DFT results

gaseous AlClBr⁻, singlet, anion of: bromochloroaluminium; ωB97X-D3(BJ); ZPE correction 0.048 eV
Si0.5Ge0.5(100)-(2×1), with one H on each dimer atom, then modified (H replaced by F: 3.3 per nm²), recoil ejection of F from the surface, kick along the outward normal to the F atom, which has 1 F-Si bond to the surface and is outermost, 1.22 nm² cell at 0 K; DFT-r2SCAN; pre-kick F-Si surface-attachment bond length 1.62 Å; initial Bader charge of the F recoil atom -0.86 e
CH3CH2OH on Rh(111); RPBE//rev-vdW-DF2 (remark: the same calculation in rev-vdW-DF2 missed its lab check); Ead (negative = bound) 0.05 eV; ΔE_form with CH4, H2O and H2 gases as the energy reference 1.98 eV
β-Si3N4(0001) with 6.0 OH and 6.0 NH per nm², reaction O-H* + SiMe2(NMe2)2 → O-SiMe2(NMe2)* + HNMe2 (SiMe2(NMe2)2 = bis(dimethylamino)dimethylsilane), 1.50 nm² cell, gas at 10 Pa; transition-state theory on r2SCAN+rVV10 (remark: this method missed its lab check on sticking probabilities; a lower path may exist; the slab has a lower form); Ea(from adsorbed state, 250 °C) in the Arrhenius rate law 0.86 eV; log10 of the pre-exponential factor for the reaction from the adsorbed state in s⁻¹ at 250 °C 11.5; log10(k/s⁻¹) from the adsorbed state at 250 °C 3.2; log10 of the rate constant of the reverse reaction in s⁻¹ at 250 °C -6.2; log10 of the reaction probability at 250 °C -6.3
a bilayer of WSSe (Se-W-S from the bottom) on MoSSe (Se-Mo-S from the bottom) in AbA BaB stacking, sites lettered from the bottom, anions in capitals, strained to a common lattice; rev-vdW-DF2 (remark: not checked against measurements); ΔV (top vacuum − bottom vacuum) -1334.4 mV; ω_shear (rigid layers) 18.5 cm-1; rigid-layer breathing mode frequency 32.0 cm-1
gas-phase dissociative ionization e⁻ + SnEtCl → SnCl + C2H5⁺ + 2 e⁻; r2SCAN-D4//ωB97X-D3(BJ) (remark: not checked against measurements); thermodynamic threshold energy at 0 K 10.23 eV
TiN(111), with a full layer of O in the places of the next N, and H on one O in three, reaction O-H* + HfI4 → O-HfI3* + HI, 0.93 nm² cell; RPBE//r2SCAN+rVV10 (remark: not checked against measurements); reaction energy from the separated reactants to the adsorbed products 0.64 eV; ΔE, separated reactants → separated products 0.56 eV; E_des of the gaseous product -0.08 eV
an isolated pair of neutral Ar and Ag atoms, lowest electronic state found, spin-unrestricted; scalar-relativistic r2SCAN; number of unpaired electrons (nα − nβ) at r = 0.25 Å 1; number of unpaired electrons (nα − nβ) at r = 0.3 Å 1; number of unpaired electrons (nα − nβ) at r = 0.35 Å 3; number of unpaired electrons (nα − nβ) at r = 0.4 Å 1; number of unpaired electrons (nα − nβ) at r = 0.45 Å 1; number of unpaired electrons (nα − nβ) at r = 0.5 Å 1